DFT results

When ordered Hf0.5Zr0.5N (space group P-6m2) (uniaxially strained by -0.5% along [1-100]) is calculated with AM05 (remark: doubtful), the average vF is 4.676 10⁵ m/s.